Relaxed structures from a DFT study of B on Si's site at the perfect screw dislocation in SiC (F-43m)

They can include metastable forms and reference structures, such as a clean host or a free molecule. Learned potentials proposed many of the starting structures, and made any amorphous part.

The defect in the dipole's cell (BC288Si287, charge -1), relaxed in r2SCAN:
576
Lattice="16.3671 -15.1168 1.5399 15.8743 15.1168 -1.5401 0 0 12.3218" pbc="T T T"
Si 23.155 7.864 -0.75
C 10.64 7.191 -0.566
C 21.36 7.273 -0.592
Si 10.642 5.309 -0.517
Si 12.42 7.838 -0.464
Si 19.549 10.424 -0.461
C 14.235 4.709 -0.38
C 19.582 4.758 -0.439
Si 16.011 5.358 -0.376
C 15.999 7.245 -0.409
Si 17.779 7.891 -0.439
C 12.414 9.723 -0.437
C 17.769 9.78 -0.398
Si 14.188 10.371 -0.366
Si 14.264 2.823 -0.27
C 14.168 12.255 -0.256
Si 15.929 12.912 -0.223
C 10.924 -0.392 0.05
Si 31.324 0.306 0.013
Si 23.112 0.414 -0.04
C 15.871 14.797 -0.031
Si 4.418 0.368 0.068
C 19.773 -2.81 0.313
Si 10.878 -2.282 0.297
C 4.372 2.248 0.298
Si 27.682 2.776 0.32
Si 21.549 -2.157 0.37
C 25.904 2.119 0.415
C 9.128 -2.992 0.523
Si 6.145 2.869 0.504
Si 9.095 -4.821 0.601
C 6.142 4.755 0.583
C 23.4 -5.345 0.669
Si 24.067 5.335 0.687
C 24.066 7.227 0.736
C 7.285 -5.366 0.84
Si 7.936 5.342 0.816
C 7.942 7.229 0.773
Si 25.185 -4.735 0.91
C 22.261 4.781 0.92
Si 9.736 7.833 0.929
C 25.164 -2.816 0.989
Si 22.263 2.918 0.993
Si 20.464 7.904 0.986
C 20.46 9.796 1.033
Si 5.42 -2.138 1.144
C 8.271 -0.462 1.122
C 9.805 2.144 1.077
C 11.552 4.685 1.069
Si 13.331 5.33 1.134
Si 18.687 5.382 1.111
C 13.32 7.217 1.095
C 18.679 7.27 1.084
Si 15.098 7.864 1.131
Si 11.514 10.351 1.091
C 3.648 -2.8 1.201
Si 26.952 -2.241 1.208
C 20.494 2.25 1.213
Si 11.576 2.797 1.18
C 16.909 4.737 1.174
C 15.087 9.749 1.167
Si 16.862 10.399 1.168
C 15.166 2.194 1.308
Si 16.934 2.849 1.282
C 16.833 12.285 1.282
C 26.847 -0.369 1.449
C 18.754 -0.293 1.537
Si 1.744 0.338 1.548
Si 9.948 0.266 1.463
Si 15.229 0.308 1.512
Si 28.645 0.279 1.542
Si 20.492 0.358 1.453
C 13.476 -0.351 1.558
C 5.316 -0.257 1.577
C 15.406 -12.923 1.747
Si 13.521 -2.237 1.748
Si 17.17 -12.269 1.771
C 17.085 -2.834 1.769
Si 18.852 -2.176 1.786
C 28.599 2.162 1.809
Si 3.471 2.875 1.84
C 17.153 -10.381 1.878
Si 13.571 -9.798 1.915
Si 18.928 -9.734 1.94
Si 15.344 -7.259 1.919
C 15.336 -5.371 1.883
Si 17.112 -4.72 1.882
C 11.756 -2.889 1.853
C 11.792 -10.443 1.981
C 13.566 -7.907 1.955
C 18.925 -7.847 1.967
C 20.706 -5.318 2.018
Si 11.765 -4.775 1.958
Si 8.181 -2.251 2.01
Si 9.985 -7.292 2.12
Si 20.708 -7.207 2.065
C 9.986 -5.41 2.121
Si 22.499 -4.693 2.147
C 22.506 -2.794 2.054
Si 6.996 0.444 2.106
C 7.052 2.308 2.097
Si 24.986 2.798 2.088
C 24.98 4.693 2.16
Si 23.158 7.874 2.331
Si 6.378 -4.699 2.443
C 8.858 4.698 2.43
C 26.104 -5.407 2.468
C 6.385 -2.796 2.538
Si 23.124 0.442 2.481
C 23.175 2.307 2.493
Si 8.858 2.806 2.495
Si 21.366 5.389 2.501
C 10.636 7.207 2.516
C 21.364 7.275 2.492
Si 24.305 -2.245 2.581
C 19.584 4.76 2.643
Si 10.644 5.319 2.564
Si 12.418 7.842 2.618
Si 17.778 7.889 2.641
C 12.409 9.727 2.647
Si 19.548 10.419 2.619
C 27.871 -2.884 2.737
C 14.231 4.704 2.7
Si 16.009 5.355 2.705
C 15.998 7.242 2.67
C 17.768 9.776 2.681
Si 14.185 10.374 2.717
Si 2.724 -2.176 2.807
Si 29.633 -2.232 2.843
C 12.482 2.161 2.783
C 17.832 2.226 2.843
Si 14.257 2.816 2.811
Si 19.601 2.875 2.752
C 14.16 12.258 2.829
Si 15.923 12.913 2.861
C 21.441 -0.257 3.018
C 29.587 -0.349 3.034
Si 12.537 0.279 3.047
Si 17.879 0.339 3.045
C 10.733 -0.376 3.135
C 2.625 -0.293 3.056
C 16.13 -0.32 3.081
Si 26.068 0.266 3.136
Si 31.337 0.307 3.081
Si 4.36 0.359 3.141
C 15.859 14.798 3.059
C 18.073 -12.891 3.289
Si 14.496 -12.303 3.321
C 14.421 -2.866 3.305
Si 16.185 -2.207 3.274
C 14.476 -10.413 3.432
Si 16.252 -9.763 3.427
C 18.016 -5.338 3.449
Si 14.44 -4.752 3.415
C 19.772 -2.799 3.392
Si 10.835 -2.253 3.377
C 4.37 2.25 3.379
Si 27.695 2.792 3.415
C 19.826 -10.358 3.488
C 16.245 -7.874 3.46
Si 12.669 -7.287 3.513
Si 18.024 -7.227 3.49
C 12.667 -5.401 3.484
Si 19.798 -4.691 3.512
Si 21.547 -2.136 3.45
C 24.391 -0.461 3.476
C 25.925 2.145 3.516
Si 10.894 -9.812 3.566
Si 21.606 -9.726 3.628
C 10.89 -7.926 3.616
C 21.606 -7.845 3.638
C 9.046 -2.821 3.599
Si 6.134 2.924 3.595
Si 9.066 -4.746 3.678
C 6.137 4.784 3.671
Si 23.399 -7.245 3.798
C 23.404 -5.363 3.75
Si 24.062 5.335 3.772
C 24.064 7.227 3.815
C 7.28 -5.348 3.921
Si 7.94 5.348 3.899
C 7.943 7.233 3.856
Si 25.216 -4.815 3.99
C 22.265 4.754 4.007
Si 9.736 7.834 4.029
C 25.248 -2.99 4.067
Si 22.274 2.865 4.087
C 11.546 4.675 4.149
Si 20.46 7.903 4.067
C 20.453 9.79 4.116
Si 5.421 -2.16 4.222
C 9.786 2.117 4.179
Si 13.328 5.325 4.215
Si 18.686 5.381 4.192
C 13.319 7.213 4.174
C 18.677 7.268 4.164
Si 15.098 7.862 4.21
C 15.089 9.749 4.246
Si 11.513 10.35 4.188
Si 16.864 10.4 4.248
C 3.648 -2.81 4.279
Si 26.997 -2.275 4.3
C 20.497 2.249 4.295
Si 11.567 2.782 4.267
C 16.909 4.737 4.254
C 15.166 2.194 4.385
Si 16.933 2.85 4.362
C 16.838 12.287 4.36
Si 20.552 0.369 4.529
C 13.474 -0.353 4.607
C 27.036 -0.392 4.557
C 5.258 -0.292 4.633
C 18.786 -0.285 4.615
Si 1.741 0.339 4.642
Si 15.226 0.306 4.576
Si 28.73 0.276 4.638
Si 6.978 0.417 4.623
Si 9.902 0.241 4.721
C 15.408 -12.923 4.825
Si 17.172 -12.269 4.85
Si 13.517 -2.24 4.817
C 11.752 -2.895 4.91
C 17.089 -2.83 4.853
Si 18.859 -2.169 4.869
C 28.619 2.163 4.89
Si 3.47 2.875 4.924
C 17.153 -10.381 4.958
Si 13.576 -9.792 4.999
Si 18.928 -9.736 5.02
C 13.569 -7.903 5.038
C 18.923 -7.85 5.047
Si 15.346 -7.256 5.002
C 15.338 -5.368 4.966
Si 11.763 -4.779 5.026
Si 17.115 -4.718 4.965
C 11.799 -10.433 5.066
Si 20.706 -7.213 5.143
C 20.7 -5.328 5.095
C 22.488 -2.822 5.112
C 24.385 -0.472 5.149
Si 9.983 -7.293 5.183
C 9.983 -5.41 5.17
Si 22.489 -4.707 5.22
C 7.042 2.24 5.155
Si 24.966 2.791 5.181
C 24.971 4.69 5.243
Si 8.174 -2.303 5.267
Si 23.156 7.864 5.414
Si 6.367 -4.713 5.532
Si 24.3 -2.298 5.489
C 8.849 4.691 5.509
C 26.103 -5.407 5.581
C 6.367 -2.824 5.64
C 8.264 -0.472 5.607
C 23.166 2.24 5.597
Si 8.838 2.798 5.574
Si 10.642 5.308 5.645
Si 21.364 5.392 5.574
C 10.64 7.19 5.596
C 21.361 7.273 5.57
C 19.583 4.759 5.723
Si 12.421 7.835 5.699
Si 17.779 7.891 5.722
C 12.418 9.717 5.728
Si 19.55 10.424 5.7
C 27.867 -2.889 5.848
Si 19.601 2.873 5.831
C 14.235 4.709 5.781
Si 16.011 5.358 5.785
C 16 7.245 5.751
C 17.769 9.78 5.762
Si 14.189 10.369 5.797
Si 2.729 -2.17 5.886
Si 29.626 -2.233 5.939
C 12.5 2.164 5.865
C 17.831 2.226 5.923
Si 14.265 2.823 5.891
C 14.171 12.252 5.908
Si 15.93 12.911 5.939
C 2.657 -0.286 6.141
C 21.388 -0.289 6.124
Si 26.022 0.233 6.087
Si 12.619 0.279 6.125
Si 17.88 0.339 6.118
Si 23.113 0.417 6.141
C 15.876 14.796 6.135
C 10.924 -0.392 6.211
C 29.577 -0.353 6.159
C 16.119 -0.319 6.159
Si 31.324 0.305 6.186
Si 4.418 0.368 6.229
C 18.071 -12.891 6.372
Si 14.504 -12.298 6.404
C 14.413 -2.861 6.385
Si 16.18 -2.205 6.354
C 14.481 -10.41 6.512
Si 16.254 -9.762 6.508
C 16.247 -7.874 6.541
C 18.017 -5.34 6.53
Si 14.436 -4.749 6.496
C 19.775 -2.809 6.474
Si 10.878 -2.282 6.458
Si 21.553 -2.154 6.536
C 4.372 2.249 6.459
Si 27.683 2.774 6.491
C 19.827 -10.356 6.57
Si 10.887 -9.809 6.65
Si 12.665 -7.284 6.594
Si 18.025 -7.227 6.571
C 12.659 -5.395 6.565
Si 19.799 -4.695 6.592
C 25.908 2.117 6.576
Si 21.605 -9.717 6.719
C 10.881 -7.915 6.697
C 21.608 -7.836 6.722
C 9.128 -2.992 6.685
Si 6.145 2.869 6.665
C 6.142 4.755 6.744
C 23.402 -5.344 6.83
Si 9.095 -4.821 6.763
Si 23.402 -7.233 6.88
Si 24.07 5.33 6.861
C 7.942 7.23 6.934
C 24.067 7.225 6.901
C 7.285 -5.366 7.002
Si 7.937 5.343 6.977
Si 25.188 -4.733 7.073
C 25.17 -2.821 7.148
C 22.262 4.783 7.082
Si 9.736 7.834 7.09
Si 20.464 7.904 7.148
C 9.805 2.144 7.237
Si 22.268 2.921 7.161
C 11.552 4.685 7.23
C 18.679 7.27 7.245
C 20.46 9.797 7.195
Si 5.42 -2.138 7.305
C 8.271 -0.462 7.283
Si 11.576 2.797 7.341
C 16.909 4.737 7.335
Si 13.331 5.329 7.296
Si 18.687 5.382 7.272
C 13.321 7.215 7.257
Si 15.099 7.863 7.292
C 15.088 9.748 7.329
Si 11.515 10.354 7.253
Si 16.862 10.398 7.33
C 3.648 -2.8 7.361
Si 26.948 -2.216 7.391
C 20.498 2.251 7.376
Si 16.934 2.85 7.444
C 16.835 12.284 7.444
C 15.166 2.195 7.469
Si 9.948 0.266 7.624
Si 20.51 0.36 7.623
C 13.476 -0.35 7.72
C 26.805 -0.359 7.702
C 5.316 -0.257 7.737
C 18.765 -0.291 7.703
Si 1.745 0.339 7.711
Si 15.23 0.308 7.674
Si 28.596 0.273 7.732
C 15.407 -12.923 7.91
Si 17.17 -12.268 7.933
C 17.087 -2.832 7.93
Si 13.521 -2.237 7.91
Si 18.857 -2.174 7.948
C 17.153 -10.38 8.04
C 15.337 -5.37 8.044
Si 17.113 -4.719 8.043
C 11.756 -2.889 8.014
C 28.596 2.159 7.974
Si 3.471 2.875 8.002
C 11.792 -10.444 8.142
Si 13.572 -9.799 8.078
Si 18.928 -9.733 8.102
C 13.567 -7.907 8.116
C 18.926 -7.845 8.128
Si 15.345 -7.259 8.081
Si 11.765 -4.776 8.12
Si 20.71 -7.203 8.225
C 20.71 -5.313 8.178
C 22.52 -2.782 8.213
Si 8.181 -2.251 8.171
Si 9.985 -7.293 8.284
C 9.986 -5.41 8.282
Si 22.507 -4.682 8.308
Si 6.996 0.444 8.267
C 7.052 2.308 8.258
Si 25.007 2.753 8.277
C 24.985 4.672 8.327
Si 23.158 7.873 8.493
C 26.105 -5.407 8.629
Si 6.378 -4.699 8.604
C 8.858 4.698 8.591
C 6.385 -2.795 8.699
Si 24.339 -2.201 8.74
Si 23.181 0.446 8.66
C 23.178 2.309 8.653
Si 8.858 2.806 8.656
Si 10.644 5.319 8.725
Si 21.367 5.389 8.663
C 10.636 7.208 8.677
C 21.363 7.275 8.654
C 19.583 4.761 8.804
C 15.998 7.242 8.832
Si 12.418 7.843 8.779
Si 17.778 7.889 8.802
C 12.41 9.727 8.808
C 17.768 9.776 8.843
Si 19.548 10.419 8.78
C 27.874 -2.888 8.899
C 12.482 2.161 8.944
Si 19.602 2.875 8.913
C 14.231 4.704 8.862
Si 16.009 5.355 8.866
Si 14.185 10.373 8.877
Si 2.724 -2.176 8.968
Si 29.63 -2.231 9.004
C 17.832 2.227 9.004
Si 14.257 2.816 8.972
C 14.161 12.257 8.989
Si 15.924 12.913 9.021
C 29.587 -0.35 9.196
C 2.627 -0.293 9.218
C 16.131 -0.32 9.242
C 21.474 -0.254 9.187
Si 12.536 0.279 9.208
Si 17.881 0.34 9.206
Si 31.331 0.306 9.242
C 15.861 14.798 9.217
C 10.732 -0.376 9.296
Si 4.362 0.359 9.302
Si 16.186 -2.206 9.435
B 26.054 0.248 9.379
C 18.074 -12.891 9.451
Si 14.489 -12.308 9.485
C 14.422 -2.866 9.465
Si 10.835 -2.253 9.538
C 4.37 2.25 9.54
C 14.475 -10.415 9.593
C 19.827 -10.357 9.649
Si 16.249 -9.764 9.589
C 16.245 -7.875 9.621
C 12.667 -5.403 9.645
C 18.018 -5.337 9.61
Si 14.44 -4.753 9.576
C 19.778 -2.796 9.553
Si 21.559 -2.132 9.61
C 24.52 -0.392 9.622
Si 27.664 2.755 9.576
Si 10.891 -9.821 9.733
Si 12.668 -7.29 9.675
Si 18.024 -7.226 9.651
Si 19.801 -4.688 9.672
C 25.93 2.038 9.676
Si 21.606 -9.724 9.789
C 10.89 -7.931 9.777
C 21.607 -7.844 9.799
Si 9.066 -4.747 9.84
C 9.046 -2.821 9.761
Si 6.134 2.924 9.755
C 6.138 4.784 9.832
C 23.406 -5.36 9.91
Si 24.065 5.326 9.93
Si 23.4 -7.242 9.958
C 7.943 7.234 10.017
C 24.064 7.223 9.975
C 7.28 -5.348 10.082
Si 25.216 -4.806 10.146
Si 7.94 5.349 10.06
C 25.249 -2.983 10.222
Si 22.277 2.862 10.245
C 22.265 4.752 10.168
Si 9.736 7.837 10.188
Si 20.46 7.903 10.228
C 9.786 2.117 10.34
C 11.546 4.676 10.31
C 13.319 7.213 10.335
C 18.677 7.268 10.325
C 20.453 9.79 10.277
Si 11.51 10.358 10.339
C 3.648 -2.81 10.44
Si 5.421 -2.159 10.383
Si 26.984 -2.232 10.435
Si 11.566 2.782 10.428
C 16.908 4.737 10.415
Si 13.328 5.325 10.376
Si 18.685 5.381 10.352
Si 15.098 7.862 10.372
C 15.089 9.749 10.407
Si 16.864 10.4 10.409
C 15.165 2.194 10.546
C 20.497 2.248 10.455
Si 16.933 2.85 10.522
C 16.838 12.287 10.521
C 26.984 -0.347 10.614
Si 15.225 0.306 10.735
Si 20.559 0.367 10.686
C 13.473 -0.354 10.768
C 5.258 -0.291 10.794
C 18.789 -0.285 10.774
Si 1.742 0.338 10.801
Si 28.694 0.278 10.77
Si 6.978 0.417 10.784
Si 9.902 0.241 10.882
C 15.407 -12.924 10.986
Si 17.17 -12.27 11.011
C 17.09 -2.83 11.013
Si 13.516 -2.24 10.978
Si 18.861 -2.169 11.027
C 17.153 -10.382 11.119
C 15.338 -5.37 11.127
Si 17.115 -4.718 11.125
C 11.751 -2.896 11.071
C 28.618 2.163 11.051
Si 3.47 2.875 11.085
C 11.792 -10.45 11.228
Si 13.567 -9.802 11.16
Si 18.927 -9.736 11.181
C 13.566 -7.908 11.199
C 18.923 -7.85 11.208
Si 15.344 -7.259 11.162
Si 11.762 -4.78 11.187
Si 9.983 -7.296 11.344
Si 20.706 -7.213 11.304
C 9.982 -5.412 11.331
C 20.701 -5.327 11.256
C 22.491 -2.821 11.273
C 24.395 -0.459 11.288
C 7.042 2.24 11.316
Si 24.977 2.765 11.31
Si 22.491 -4.705 11.38
Si 8.174 -2.302 11.428
C 24.972 4.679 11.399
Si 24.301 -2.284 11.635
C 26.101 -5.402 11.74
Si 6.367 -4.712 11.693
Si 8.838 2.798 11.734
C 8.849 4.691 11.67
Si 21.363 5.391 11.733
C 6.367 -2.823 11.801
C 8.264 -0.472 11.768
C 23.164 2.238 11.757
C 27.861 -2.876 11.991
Si 2.729 -2.17 12.047
C 12.5 2.164 12.026
Si 19.599 2.872 11.989
Si 29.624 -2.232 12.092
C 17.829 2.225 12.083
Si 26.026 0.244 12.155
C 29.571 -0.351 12.297
C 2.657 -0.286 12.302
C 16.116 -0.319 12.317
C 21.385 -0.292 12.284
Si 12.619 0.279 12.286
Si 17.876 0.339 12.274
C 18.071 -12.891 12.532
C 14.412 -2.861 12.545
Si 16.179 -2.206 12.513
Si 14.499 -12.301 12.563
C 14.48 -10.412 12.673
C 19.827 -10.356 12.731
Si 16.252 -9.763 12.668
C 16.246 -7.875 12.702
Si 18.024 -7.228 12.731
C 12.658 -5.396 12.725
C 18.016 -5.341 12.691
Si 14.435 -4.75 12.656
Si 10.884 -9.816 12.805
Si 12.664 -7.286 12.754
Si 19.797 -4.697 12.752
Si 21.605 -9.718 12.88
C 10.88 -7.918 12.857
C 21.608 -7.837 12.883
Si 23.402 -7.235 13.041
